DFT results

HfSiC2 (space group P63mc), +1.6% biaxial strain in the (0001) plane, other dimensions held | mBJ (remark: doubtful) | hole effective mass (harmonic mean over directions) 1.411 m₀
Sc2GaAlN4 (space group R3m), at 9 GPa | PBE | hole effective mass (harmonic mean over directions) 0.671 m₀
ordered GeS<sub>0.5</sub>Se<sub>0.25</sub>Te<sub>0.25</sub> (space group Cm, #8) | RPBE (remark: doubtful: it relaxed to a cell whose proportions differ from the given one's by over 8%) | hole effective mass (harmonic mean over directions) 0.862 m₀
Sc5InN6 (space group C2/m) | PBEsol | hole effective mass (harmonic mean over directions) 0.398 m₀ | modulus of rigidity (Hill average) 145.9 GPa | E<sub>VRH</sub> 354.5 GPa
ordered Sc<sub>0.5</sub>Ga<sub>0.5</sub>N (space group P3m1, #156) | r2SCAN | hole effective mass (harmonic mean over directions) 2.457 m₀
trirutile ZnTa<sub>2</sub>O<sub>6</sub> | PBEsol | hole effective mass (harmonic mean over directions) 1.878 m₀
ordered K<sub>0.5</sub>Na<sub>0.5</sub>TaO<sub>3</sub> (space group P4/mmm, #123) | r2SCAN (remark: doubtful) | hole effective mass (harmonic mean over directions) 1.529 m₀
KYSn<sub>2</sub>O<sub>6</sub> (space group Amm2, #38), at 5 GPa | PBEsol | hole effective mass (harmonic mean over directions) 1.556 m₀